First-principles data

| compound | symmetry | theory | result | experimental value |
|---|---|---|---|---|
| Fe3Pt | Pmmm | r²SCAN | formation energy per atom -0.18 eV per atom | - |
| Rh5Zn4Al | P4/mmm | r²SCAN | DOS at the Fermi level 0.38 per eV per atom | - |
| Al2GaPd5 | Pbam, No. 55 | r²SCAN | Al 3p orbital occupancy per atom 2.0; mean energy of the filled aluminum 3p states measured from the Fermi level -4.32 eV | - |
| W3BC | Cmcm | r²SCAN | small-sphere absorption in water over the 400–700 nm range 13 μm²/μm³; small-sphere absorption in water over the 700–1350 nm range 3.5 μm²/μm³ | - |
| PtPd4Ni | P2/m, No. 10 | r²SCAN | formation energy per atom -0.02 eV per atom | - |
| AlIr2ZrSr | I-4m2, No. 119 | r²SCAN | DOS at the Fermi level 0.48 per eV per atom | - |
| ZrPTe | P4/nmm, No. 129 | r2SCAN+rVV10 | R(450 nm) 44 %; R(550 nm) 38 %; R(633 nm) 35 %; R(650 nm) 34 % | - |
| Ag2SnGeS4 | Ama2 | r²SCAN | nearest-neighbour Ge–S distance 2.21 angstrom; nearest-neighbour Ag–S distance 2.46 angstrom; nearest-neighbour Sn–S distance 2.71 angstrom | - |
| Al2Mg2Po5 | P-3m1, No. 164 | r2SCAN+rVV10 | ΔE(VB1–VB2) 0.00 eV | - |
| Na2HfO6H6 | R-3, No. 148 | r2SCAN+rVV10 shifted to the HSE06 gap | direct absorption onset at α = 1 μm⁻¹ 6.57 eV; calculated offset of the absorption onset above the band gap 0.03 eV; direct absorption onset at α = 10 μm⁻¹ 7.52 eV; direct optical absorption coefficient α at λ = 589 nm 0.00 per μm; ideal solar cell efficiency η (thickness L = 0.5 μm, direct absorption) 0.0 % | - |
| ZnBiO3 | R3, No. 146 | HSE | calculated energy band gap 1.47 eV | - |
| NpRbPo2 | R-3m, No. 166 | r2SCAN+rVV10 shifted to the HSE06 gap | RI at 589 nm (polarization ⊥ c) 3.20; nc(589 nm) 2.84 | - |
| Sr2P2S6·10H2O | P-1, No. 2 | r2SCAN+rVV10 | hole effective mass mh* at 4° from [010] 17 m0 | - |
| Nb5Ti2 | I4/mmm, No. 139 | r²SCAN | Ti 3d orbital occupancy per atom 2.8; mean energy of the filled titanium 3d states measured from the Fermi level -1.11 eV; Nb 4d orbital occupancy per atom 4.3; mean energy of the filled niobium 4d states measured from the Fermi level -1.67 eV | - |
| KO8 | P1, No. 1 | r2SCAN+rVV10 shifted to the HSE06 gap | refractive index at 25° from [001] at a wavelength of 589 nm 0.57; principal refractive index at 589 nm (47° from b) 0.92; principal refractive index at 589 nm (45° from b) 1.61 | - |
| Ho2Rh3Sn5 | Cmc21 | r²SCAN | average net Bader charge per Ho atom 1.58 e; average net Bader charge per Rh atom -1.19 e; average net Bader charge per Sn atom 0.09 e | - |
| Cu2Te3 | R-3m, No. 166 | HSE | calculated energy band gap 0.00 eV | - |
| AlIrTi | P-62m, No. 189 | r²SCAN | EFG tensor eigenvalue Vzz for Ti 1.91 ×10²¹ V/m²; asymmetry parameter of the electric field gradient at Ti 0.93; magnitude of the Ti quadrupole coupling constant 11.4 MHz; highest NQR transition frequency for Ti 2.21 MHz; EFG tensor eigenvalue Vzz for Al 2.30 ×10²¹ V/m²; asymmetry parameter of the electric field gradient at Al 0.36 | - |
| Sn2Y2La2O | I4/mmm, No. 139 | r²SCAN | shear elastic modulus 40.6 GPa; modulus of elasticity in tension 102 GPa; Poisson ratio (ν) 0.26; ρ 6.20 g/cm³; bulk modulus −V(∂P/∂V) 69.3 GPa; elastic anisotropy (universal index) 0.44 | - |
| NbVPd | P-1 | r²SCAN | Nb-4d N(EF) per eV per Nb atom 0.76; V-3d N(EF) per eV per V atom 1.16; Pd-4d N(EF) per eV per Pd atom 0.30 | - |
| TlNaCs2F6 | Fm-3m, No. 225 | r²SCAN | ∂Eg/∂p 51.0 meV/GPa; calculated band gap volume deformation potential -2.01 eV; calculated derivative of the smallest direct gap with respect to ln V -2.01 eV; bulk modulus −V(∂P/∂V) 39.4 GPa | - |
| Ti2CeO6 | C2/c, No. 15 | HSE | calculated energy band gap 3.20 eV | Ti2CeO6 (C2/m): band gap = 2.7 eV |
| PtCoMg4La2 | Amm2, No. 38 | r²SCAN | nearest-neighbour Mg–Co distance 2.79 angstrom; nearest-neighbour Mg–Pt distance 2.79 angstrom; nearest-neighbour La–Co distance 2.95 angstrom; nearest-neighbour La–Pt distance 2.99 angstrom | - |
| AuPt8Ni2 | C2/m, No. 12 | r²SCAN | Ni 3d orbital occupancy per atom 8.6; mean energy of the filled nickel 3d states measured from the Fermi level -2.33 eV; Pt 5d orbital occupancy per atom 9.0; mean energy of the filled platinum 5d states measured from the Fermi level -3.34 eV; Au 5d orbital occupancy per atom 9.6; mean energy of the filled gold 5d states measured from the Fermi level -4.53 eV | - |